Calculated properties

According to HSE, PtCd15 (#187) has an E_form of -0.07 eV atom⁻¹.
At the GGA-PBEsol level, UNi5Al2 (#139) shows an E_form of -0.35 eV atom⁻¹.